Relaxed structures from a DFT study of Co on In's site in InP (F-43m)

They can include metastable forms and reference structures, such as a clean host or a free molecule. Learned potentials proposed many of the starting structures, and made any amorphous part.

A periodic cell (CoIn127P128, charge -1, net moment 3 μB), relaxed in HSE06:
256
Lattice="-11.8044 11.8044 11.8044 11.8044 -11.8044 11.8044 11.8044 11.8044 -11.8044" pbc="T T T"
In 11.832 8.902 -8.902
In 8.901 11.832 -8.901
P 7.379 7.379 -7.379
P 13.272 7.395 -7.395
P 10.331 10.331 -7.391
P 7.395 13.272 -7.395
In 5.904 5.905 -5.904
In 11.807 5.915 -5.915
In 8.862 8.862 -5.915
In 5.914 11.807 -5.915
P 7.374 4.425 -4.425
P 13.278 4.432 -4.432
P 4.425 7.374 -4.425
P 10.328 7.38 -4.43
P 7.38 10.328 -4.43
P 4.432 13.279 -4.433
In 11.805 2.954 -2.954
In 8.852 5.903 -2.954
In 14.758 5.901 -2.952
In 5.903 8.852 -2.954
In 11.806 8.854 -2.955
In 2.954 11.806 -2.954
In 8.855 11.806 -2.956
In 5.901 14.759 -2.952
In 17.719 2.943 -2.942
In 5.891 2.95 -2.949
In 2.95 5.892 -2.95
In 2.942 17.719 -2.943
P 7.373 1.475 -1.474
P 13.28 1.477 -1.477
P 19.195 1.474 -1.473
P 4.409 4.41 -1.467
P 10.327 4.427 -1.476
P 16.234 4.424 -1.477
P 1.474 7.373 -1.475
P 7.372 7.372 -1.475
P 13.28 7.377 -1.476
P 4.427 10.328 -1.476
P 10.327 10.328 -1.476
P 1.476 13.28 -1.477
P 7.377 13.28 -1.477
P 4.424 16.234 -1.477
P 1.473 19.195 -1.473
P 1.381 1.381 -1.38
Co -0.001 0 0
In 5.886 0 0
In 11.804 0 0
In 17.722 0 0
In 2.903 2.903 -0.027
In 14.759 2.95 0.001
In 8.849 2.95 -0.001
In 0 5.886 0
In 5.89 5.89 -0.003
In 11.804 5.902 0
In 2.95 8.849 -0.001
In 8.85 8.85 -0.001
In 0 11.804 0
In 5.902 11.804 0
In 2.95 14.759 0.001
In 0 17.722 0
P 1.381 -1.38 1.38
P -1.38 1.382 1.382
P 7.373 -1.475 1.475
P 13.28 -1.477 1.477
P 19.195 -1.473 1.474
P 4.414 1.474 1.474
P 10.328 1.477 1.477
P 16.235 1.475 1.474
P 1.474 4.414 1.474
P 7.374 4.425 1.477
P 13.28 4.427 1.476
P -1.475 7.373 1.475
P 4.424 7.375 1.477
P 10.328 7.378 1.477
P 1.476 10.328 1.477
P 7.377 10.328 1.476
P -1.477 13.28 1.477
P 4.427 13.281 1.476
P 1.474 16.235 1.475
P -1.473 19.196 1.473
In 17.719 -2.943 2.942
In 2.903 -0.027 2.903
In 14.759 0.001 2.95
In -0.027 2.904 2.904
In 5.889 2.943 2.943
In 17.717 2.95 2.95
In -2.95 5.892 2.95
In 2.943 5.89 2.943
In -2.943 17.72 2.942
In 2.949 17.717 2.95
In 5.891 -2.95 2.95
In 11.805 -2.954 2.954
In 8.849 -0.002 2.95
In 11.803 2.954 2.954
In 8.85 5.901 2.952
In 14.756 5.903 2.954
In -0.002 8.849 2.95
In 5.901 8.85 2.952
In 11.803 8.855 2.955
In -2.955 11.806 2.954
In 2.954 11.803 2.954
In 8.854 11.803 2.955
In 0.001 14.759 2.95
In 5.903 14.756 2.954
P 7.374 -4.425 4.425
P 13.278 -4.432 4.432
P 4.409 -1.468 4.41
P 10.328 -1.476 4.427
P 16.234 -1.477 4.424
P 1.474 1.474 4.414
P 7.374 1.476 4.425
P 13.281 1.476 4.427
P -1.467 4.41 4.41
P 4.425 4.426 4.426
P 10.33 4.432 4.432
P 16.234 4.425 4.425
P -4.425 7.374 4.425
P 1.477 7.375 4.425
P 7.379 7.38 4.43
P 13.281 7.38 4.43
P -1.477 10.328 4.427
P 4.432 10.33 4.432
P 10.329 10.33 4.431
P -4.433 13.279 4.432
P 1.476 13.281 4.427
P 7.379 13.281 4.43
P -1.477 16.234 4.425
P 4.425 16.234 4.425
In 5.904 -5.905 5.905
In 11.807 -5.915 5.915
In 2.95 -2.95 5.892
In 8.852 -2.955 5.903
In 14.758 -2.952 5.901
In 0 0 5.887
In 5.89 -0.003 5.89
In 11.804 0 5.902
In -2.95 2.95 5.891
In 2.943 2.943 5.89
In 8.85 2.952 5.901
In 14.756 2.954 5.903
In -5.905 5.904 5.904
In -0.003 5.89 5.89
In 5.9 5.9 5.9
In 11.801 5.915 5.915
In -2.955 8.852 5.903
In 2.952 8.851 5.901
In 8.854 8.855 5.913
In -5.915 11.807 5.915
In -0.001 11.804 5.902
In 5.914 11.802 5.914
In -2.952 14.759 5.901
In 2.954 14.756 5.903
P 7.379 -7.379 7.379
P 13.272 -7.395 7.395
P 4.425 -4.425 7.375
P 10.327 -4.43 7.38
P 1.475 -1.475 7.374
P 7.372 -1.475 7.372
P 13.28 -1.476 7.377
P -1.475 1.475 7.373
P 4.425 1.476 7.375
P 10.328 1.476 7.377
P -4.425 4.425 7.374
P 1.477 4.425 7.375
P 7.379 4.43 7.38
P 13.281 4.43 7.379
P -7.38 7.379 7.379
P -1.475 7.372 7.372
P 4.43 7.38 7.379
P 10.337 7.395 7.395
P -4.431 10.328 7.38
P 1.476 10.328 7.378
P 7.395 10.337 7.395
P -7.395 13.272 7.395
P -1.477 13.281 7.378
P 4.429 13.281 7.38
In 2.95 -0.001 8.849
In -0.002 2.95 8.849
In 11.832 -8.902 8.902
In 8.862 -5.915 8.862
In 5.903 -2.955 8.853
In 11.805 -2.955 8.854
In 8.85 -0.001 8.85
In 5.901 2.952 8.85
In 11.803 2.955 8.854
In -2.955 5.903 8.852
In 2.952 5.901 8.85
In 8.855 5.913 8.855
In -5.915 8.862 8.862
In -0.002 8.85 8.85
In 5.913 8.855 8.855
In 11.777 8.902 8.901
In -8.901 11.832 8.901
In -2.956 11.806 8.855
In 2.955 11.803 8.855
In 8.901 11.778 8.901
P 10.331 -7.391 10.331
P 7.38 -4.43 10.328
P 4.427 -1.476 10.328
P 10.327 -1.476 10.328
P 1.476 1.477 10.328
P 7.377 1.476 10.328
P -1.477 4.427 10.328
P 4.432 4.432 10.33
P 10.33 4.431 10.33
P -4.43 7.38 10.328
P 1.476 7.378 10.328
P 7.395 7.395 10.337
P -7.391 10.331 10.331
P -1.477 10.328 10.328
P 4.431 10.33 10.33
P 10.423 10.423 10.423
In 8.902 -8.901 11.832
In 5.914 -5.915 11.807
In 2.954 -2.954 11.806
In 8.854 -2.955 11.806
In 0 0 11.804
In 5.902 0 11.805
In -2.955 2.954 11.805
In 2.954 2.954 11.803
In 8.854 2.955 11.803
In -5.915 5.914 11.807
In 0 5.902 11.804
In 5.915 5.915 11.801
In -8.901 8.902 11.832
In -2.956 8.854 11.806
In 2.955 8.855 11.803
In 8.901 8.901 11.778
P 7.395 -7.395 13.272
P 4.432 -4.432 13.279
P 1.476 -1.477 13.28
P 7.377 -1.476 13.281
P -1.477 1.477 13.28
P 4.427 1.476 13.281
P -4.433 4.432 13.279
P 1.476 4.427 13.281
P 7.38 4.43 13.281
P -7.395 7.395 13.272
P -1.477 7.377 13.281
P 4.43 7.38 13.281
In 5.901 -2.952 14.759
In 2.95 0.002 14.76
In 0.001 2.95 14.759
In 5.903 2.955 14.756
In -2.952 5.901 14.759
In 2.954 5.903 14.756
P 4.424 -1.477 16.234
P 1.474 1.475 16.235
P -1.477 4.425 16.234
P 4.425 4.425 16.235
In 2.942 -2.943 17.719
In 0 0 17.722
In -2.943 2.943 17.719
In 2.949 2.95 17.717
P 1.473 -1.473 19.195
P -1.474 1.474 19.196

A periodic cell (CoIn127P128, charge -1, net moment 3 μB), relaxed in DD-r2SCAN (10.3% exact exchange):
256
Lattice="-11.784 11.784 11.784 11.784 -11.784 11.784 11.784 11.784 -11.784" pbc="T T T"
In 11.81 8.89 -8.89
In 8.89 11.811 -8.89
P 7.366 7.366 -7.366
P 13.247 7.385 -7.385
P 10.313 10.313 -7.378
P 7.385 13.248 -7.385
In 5.893 5.894 -5.893
In 11.786 5.906 -5.906
In 8.846 8.847 -5.905
In 5.906 11.787 -5.906
P 7.36 4.417 -4.416
P 13.255 4.426 -4.425
P 4.416 7.361 -4.416
P 10.309 7.367 -4.422
P 7.366 10.31 -4.422
P 4.425 13.255 -4.425
In 5.88 2.944 -2.944
In 11.784 2.95 -2.949
In 17.688 2.938 -2.937
In 2.943 5.88 -2.944
In 8.836 5.893 -2.949
In 14.732 5.891 -2.947
In 5.892 8.837 -2.949
In 11.785 8.839 -2.95
In 2.949 11.785 -2.949
In 8.839 11.785 -2.95
In 5.891 14.733 -2.947
In 2.937 17.689 -2.937
P 7.36 1.472 -1.471
P 13.257 1.474 -1.474
P 19.162 1.471 -1.47
P 4.398 4.399 -1.463
P 10.309 4.419 -1.473
P 16.205 4.417 -1.474
P 1.471 7.361 -1.471
P 7.358 7.358 -1.471
P 13.257 7.365 -1.474
P 4.419 10.31 -1.473
P 10.309 10.31 -1.473
P 1.474 13.257 -1.474
P 7.364 13.258 -1.474
P 4.416 16.206 -1.474
P 1.47 19.162 -1.471
P 1.367 1.367 -1.367
Co 0 0 0
In 5.876 0 0
In 11.783 0 0
In 17.691 0 0
In 2.893 2.894 -0.026
In 8.833 2.945 -0.001
In 14.733 2.945 0.002
In -0.001 5.876 0
In 5.877 5.878 -0.002
In 11.783 5.892 0
In 2.944 8.834 -0.001
In 8.834 8.834 -0.001
In -0.001 11.784 0
In 5.892 11.784 0
In 2.944 14.734 0.002
In -0.001 17.692 0
P 1.366 -1.367 1.367
P -1.367 1.367 1.367
P 7.36 -1.472 1.472
P 13.257 -1.474 1.475
P 19.162 -1.471 1.471
P 4.405 1.471 1.471
P 10.31 1.475 1.475
P 16.207 1.472 1.472
P 1.471 4.406 1.471
P 7.361 4.417 1.475
P 13.257 4.419 1.474
P -1.472 7.361 1.472
P 4.417 7.362 1.475
P 10.31 7.365 1.474
P 1.474 10.311 1.475
P 7.364 10.31 1.474
P -1.475 13.257 1.475
P 4.419 13.258 1.474
P 1.471 16.207 1.472
P -1.472 19.162 1.471
In 5.88 -2.944 2.945
In 17.689 -2.938 2.938
In 2.893 -0.027 2.894
In 8.834 -0.001 2.945
In 14.733 0.001 2.945
In -0.027 2.894 2.894
In 5.878 2.938 2.938
In 17.687 2.944 2.944
In -2.945 5.88 2.945
In 2.937 5.879 2.938
In 8.834 5.891 2.948
In 14.731 5.893 2.949
In -0.002 8.834 2.945
In 5.891 8.835 2.948
In 0.001 14.734 2.945
In 5.892 14.731 2.949
In -2.938 17.689 2.938
In 2.944 17.688 2.944
In 11.785 -2.95 2.95
In 11.782 2.95 2.95
In 11.782 8.839 2.95
In -2.95 11.785 2.95
In 2.949 11.783 2.95
In 8.838 11.783 2.95
P 7.36 -4.417 4.417
P 13.255 -4.426 4.426
P 4.399 -1.464 4.399
P 10.31 -1.474 4.42
P 16.206 -1.474 4.417
P 1.47 1.471 4.406
P 7.361 1.475 4.418
P 13.257 1.474 4.42
P -1.464 4.399 4.399
P 4.418 4.418 4.419
P 10.312 4.426 4.426
P 16.207 4.417 4.417
P -4.417 7.361 4.417
P 1.474 7.362 4.418
P 7.367 7.367 4.424
P 13.258 7.367 4.423
P -1.474 10.31 4.42
P 4.425 10.313 4.426
P 10.311 10.312 4.424
P -4.426 13.255 4.426
P 1.473 13.258 4.42
P 7.366 13.258 4.422
P -1.475 16.206 4.417
P 4.416 16.207 4.417
In 5.893 -5.894 5.894
In 11.786 -5.906 5.906
In 2.944 -2.944 5.881
In 8.836 -2.949 5.893
In 14.733 -2.947 5.892
In 0 0 5.877
In 5.878 -0.003 5.878
In 11.783 0 5.892
In -2.945 2.944 5.881
In 2.937 2.938 5.879
In 8.834 2.947 5.892
In 14.731 2.949 5.893
In -5.894 5.894 5.894
In -0.003 5.878 5.878
In 5.89 5.891 5.891
In 11.781 5.906 5.906
In -2.95 8.837 5.893
In 2.947 8.835 5.892
In 8.839 8.84 5.904
In -5.907 11.787 5.906
In -0.001 11.784 5.892
In 5.905 11.781 5.906
In -2.948 14.733 5.892
In 2.948 14.731 5.893
P 7.365 -7.366 7.366
P 13.247 -7.385 7.385
P 4.416 -4.417 7.361
P 10.309 -4.422 7.367
P 1.471 -1.472 7.361
P 7.358 -1.471 7.359
P 13.257 -1.474 7.365
P -1.472 1.472 7.361
P 4.417 1.475 7.362
P 10.31 1.474 7.365
P -4.417 4.417 7.361
P 1.474 4.417 7.362
P 7.367 4.423 7.368
P 13.258 4.422 7.367
P -7.367 7.366 7.366
P -1.472 7.358 7.359
P 4.423 7.367 7.368
P 10.32 7.385 7.385
P -4.423 10.31 7.367
P 1.473 10.31 7.365
P 7.384 10.32 7.385
P -7.385 13.248 7.385
P -1.475 13.258 7.365
P 4.421 13.258 7.367
In 8.846 -5.905 8.847
In 11.785 -2.95 8.839
In 5.892 -2.949 8.837
In 2.944 -0.001 8.834
In 8.834 -0.001 8.835
In -0.002 2.945 8.834
In 5.891 2.948 8.835
In 11.782 2.95 8.839
In -2.95 5.893 8.837
In 2.947 5.891 8.836
In 8.84 5.904 8.84
In -5.906 8.847 8.847
In -0.002 8.834 8.835
In 5.903 8.84 8.84
In -2.951 11.785 8.84
In 2.949 11.783 8.839
In 11.81 -8.89 8.891
In 11.757 8.89 8.89
In -8.891 11.811 8.891
In 8.89 11.757 8.891
P 10.313 -7.378 10.313
P 7.366 -4.422 10.31
P 4.419 -1.474 10.311
P 10.309 -1.473 10.31
P 1.474 1.474 10.311
P 7.364 1.474 10.311
P -1.474 4.419 10.311
P 4.425 4.426 10.313
P 10.312 4.423 10.312
P -4.423 7.367 10.31
P 1.473 7.365 10.311
P 7.384 7.385 10.321
P -7.379 10.313 10.314
P -1.474 10.31 10.31
P 4.423 10.312 10.312
P 10.417 10.417 10.417
In 8.89 -8.89 11.811
In 5.905 -5.906 11.787
In 8.839 -2.95 11.786
In 2.949 -2.95 11.786
In -0.001 0 11.784
In 5.891 0 11.784
In -2.95 2.95 11.786
In 2.949 2.95 11.783
In 8.839 2.95 11.783
In -5.907 5.906 11.787
In -0.001 5.892 11.784
In 5.906 5.906 11.782
In -2.951 8.839 11.786
In 2.949 8.839 11.783
In -8.891 8.89 11.811
In 8.89 8.89 11.757
P 7.385 -7.385 13.248
P -7.385 7.385 13.248
P 4.425 -4.426 13.256
P 1.474 -1.474 13.258
P 7.364 -1.474 13.258
P -1.475 1.475 13.258
P 4.419 1.474 13.258
P -4.426 4.426 13.256
P 1.473 4.419 13.258
P 7.366 4.422 13.259
P -1.474 7.365 13.258
P 4.422 7.367 13.259
In 5.891 -2.947 14.733
In 2.944 0.001 14.734
In 0.001 2.945 14.734
In 5.892 2.949 14.732
In -2.948 5.891 14.733
In 2.948 5.893 14.732
P 4.416 -1.474 16.206
P 1.471 1.472 16.208
P -1.475 4.417 16.206
P 4.416 4.417 16.207
In 2.937 -2.937 17.689
In -0.001 0 17.692
In -2.938 2.938 17.689
In 2.944 2.944 17.688
P 1.47 -1.471 19.163
P -1.471 1.471 19.163

A periodic cell (CoIn127P128, charge -1, net moment 3 μB), relaxed in r2SCAN:
256
Lattice="-11.8135 11.8135 11.8135 11.8135 -11.8135 11.8135 11.8135 11.8135 -11.8135" pbc="T T T"
In 11.84 8.92 -8.919
In 8.919 11.841 -8.919
P 7.384 7.384 -7.384
P 13.279 7.408 -7.408
P 10.339 10.339 -7.398
P 7.408 13.28 -7.408
In 5.908 5.908 -5.908
In 11.816 5.924 -5.923
In 8.868 8.869 -5.92
In 5.923 11.816 -5.923
P 7.378 4.427 -4.427
P 13.288 4.439 -4.438
P 4.427 7.378 -4.427
P 10.335 7.386 -4.433
P 7.385 10.335 -4.433
P 4.438 13.288 -4.438
In 5.893 2.951 -2.95
In 11.814 2.958 -2.958
In 2.95 5.894 -2.95
In 8.858 5.907 -2.956
In 14.77 5.906 -2.955
In 5.907 8.858 -2.956
In 11.814 8.861 -2.957
In 2.958 11.815 -2.958
In 8.861 11.815 -2.957
In 5.906 14.77 -2.955
In 17.734 2.945 -2.944
In 2.944 17.734 -2.944
P 7.379 1.476 -1.475
P 13.29 1.479 -1.478
P 19.211 1.474 -1.474
P 4.405 4.405 -1.466
P 10.335 4.431 -1.477
P 16.246 4.428 -1.478
P 1.475 7.379 -1.475
P 7.374 7.375 -1.474
P 13.29 7.383 -1.477
P 4.43 10.336 -1.477
P 10.334 10.335 -1.476
P 1.478 13.29 -1.478
P 7.382 13.291 -1.477
P 4.427 16.247 -1.478
P 1.473 19.212 -1.474
P 1.348 1.349 -1.348
Co -0.001 0 0.001
In 5.89 0 0
In 11.813 0 0
In 17.736 0 0
In 2.893 2.894 -0.027
In 8.856 2.952 -0.001
In 14.77 2.952 0.002
In -0.001 5.891 0
In 5.889 5.89 -0.002
In 11.813 5.907 0
In 2.952 8.856 -0.001
In 8.855 8.855 -0.001
In -0.001 11.814 0
In 5.906 11.814 0
In 2.952 14.771 0.002
In -0.001 17.736 0
P 1.348 -1.349 1.349
P -1.35 1.349 1.349
P 7.379 -1.475 1.476
P 13.29 -1.479 1.479
P 19.211 -1.474 1.474
P 4.415 1.474 1.474
P 10.336 1.479 1.479
P 16.247 1.476 1.476
P 1.473 4.415 1.474
P 7.379 4.428 1.479
P 13.291 4.431 1.478
P -1.476 7.379 1.476
P 4.427 7.38 1.479
P 10.335 7.383 1.478
P 1.478 10.337 1.479
P 7.382 10.336 1.478
P -1.479 13.29 1.479
P 4.43 13.291 1.478
P 1.475 16.248 1.476
P -1.475 19.212 1.474
In 17.733 -2.945 2.945
In 2.893 -0.027 2.894
In -0.028 2.894 2.894
In 5.892 2.945 2.945
In 2.944 5.893 2.945
In -2.945 17.734 2.945
In 5.893 -2.951 2.951
In 11.814 -2.958 2.959
In 8.856 -0.001 2.953
In 14.77 0.001 2.953
In 11.812 2.958 2.959
In 17.733 2.951 2.951
In -2.951 5.894 2.951
In 8.856 5.906 2.955
In 14.768 5.907 2.957
In -0.002 8.856 2.953
In 5.906 8.857 2.956
In 11.812 8.861 2.958
In -2.959 11.815 2.959
In 2.958 11.812 2.959
In 8.861 11.812 2.958
In 0.001 14.771 2.953
In 5.907 14.769 2.957
In 2.95 17.733 2.951
P 7.378 -4.427 4.428
P 13.288 -4.439 4.439
P 4.405 -1.466 4.406
P 10.335 -1.477 4.431
P 16.246 -1.478 4.428
P 1.473 1.474 4.416
P 7.379 1.478 4.428
P 13.291 1.478 4.431
P -1.467 4.405 4.406
P 4.429 4.429 4.429
P 10.338 4.439 4.439
P 16.248 4.427 4.428
P -4.428 7.378 4.428
P 1.478 7.38 4.428
P 7.386 7.386 4.436
P 13.291 7.386 4.434
P -1.478 10.336 4.431
P 4.438 10.339 4.439
P 10.337 10.338 4.435
P -4.439 13.288 4.439
P 1.477 13.291 4.431
P 7.385 13.292 4.434
P -1.479 16.247 4.428
P 4.427 16.249 4.428
In 5.908 -5.908 5.909
In 11.816 -5.924 5.924
In 2.95 -2.951 5.894
In 8.858 -2.957 5.908
In 14.77 -2.955 5.907
In -0.001 0 5.891
In 5.889 -0.003 5.89
In 11.813 0 5.907
In 2.944 2.945 5.893
In -2.951 2.951 5.894
In 8.856 2.955 5.906
In 14.768 2.957 5.908
In -5.909 5.908 5.909
In -0.003 5.89 5.89
In 5.905 5.905 5.906
In 11.81 5.924 5.924
In -2.957 8.858 5.908
In 2.955 8.857 5.906
In 8.862 8.863 5.92
In -5.924 11.816 5.924
In 0 11.814 5.907
In 5.923 11.811 5.924
In -2.956 14.77 5.907
In 2.956 14.769 5.908
P 7.384 -7.384 7.385
P 13.279 -7.408 7.409
P 4.427 -4.427 7.379
P 10.335 -4.433 7.386
P 1.475 -1.475 7.38
P 7.374 -1.475 7.375
P 13.29 -1.477 7.383
P -1.476 1.476 7.38
P 4.427 1.478 7.38
P 10.335 1.478 7.383
P -4.428 4.427 7.379
P 1.478 4.428 7.38
P 7.386 4.435 7.387
P 13.291 4.434 7.386
P -7.385 7.384 7.385
P -1.475 7.375 7.375
P 4.435 7.386 7.387
P 10.347 7.408 7.409
P -4.434 10.335 7.386
P 1.477 10.336 7.383
P 7.408 10.347 7.409
P -7.409 13.28 7.409
P -1.478 13.291 7.383
P 4.433 13.292 7.386
In 11.84 -8.92 8.92
In 8.868 -5.92 8.869
In 5.907 -2.957 8.859
In 11.814 -2.957 8.862
In 2.952 -0.001 8.857
In 8.855 -0.001 8.856
In -0.002 2.952 8.857
In 5.906 2.955 8.857
In 11.812 2.957 8.862
In -2.957 5.907 8.859
In 2.955 5.906 8.857
In 8.862 5.92 8.863
In -5.921 8.869 8.869
In -0.002 8.855 8.856
In 5.919 8.863 8.863
In 11.786 8.92 8.92
In -8.92 11.841 8.92
In -2.958 11.815 8.862
In 2.957 11.812 8.862
In 8.919 11.786 8.92
P 10.339 -7.398 10.34
P 7.385 -4.433 10.336
P 4.43 -1.477 10.336
P 10.334 -1.477 10.335
P 1.478 1.479 10.337
P 7.382 1.478 10.336
P -1.478 4.431 10.336
P 4.438 4.439 10.339
P 10.337 4.434 10.338
P -4.434 7.386 10.336
P 1.477 7.383 10.336
P 7.408 7.408 10.348
P -7.399 10.34 10.34
P -1.477 10.335 10.335
P 4.434 10.338 10.338
P 10.464 10.465 10.465
In 8.919 -8.92 11.841
In 5.923 -5.923 11.817
In 2.958 -2.958 11.815
In 8.861 -2.957 11.815
In -0.001 0 11.814
In 5.906 0 11.814
In -2.959 2.958 11.815
In 2.958 2.958 11.812
In 8.861 2.957 11.813
In -5.924 5.924 11.817
In -0.001 5.907 11.814
In 5.923 5.924 11.811
In -8.92 8.92 11.841
In -2.958 8.861 11.815
In 2.957 8.861 11.813
In 8.919 8.92 11.786
P 7.408 -7.408 13.28
P 4.438 -4.439 13.289
P 1.478 -1.479 13.291
P 7.382 -1.478 13.291
P -1.479 1.479 13.291
P 4.43 1.478 13.291
P -4.439 4.439 13.289
P 1.477 4.431 13.291
P 7.385 4.433 13.292
P -7.409 7.408 13.28
P -1.478 7.383 13.291
P 4.433 7.386 13.292
In 5.906 -2.955 14.77
In 2.952 0.001 14.771
In 0.001 2.952 14.771
In 5.907 2.957 14.769
In -2.956 5.906 14.77
In 2.956 5.907 14.769
P 4.427 -1.478 16.247
P 1.475 1.476 16.248
P -1.479 4.428 16.247
P 4.427 4.427 16.249
In 2.944 -2.945 17.735
In -0.001 0 17.737
In -2.945 2.945 17.734
In 2.95 2.951 17.734
P 1.473 -1.474 19.212
P -1.475 1.474 19.212
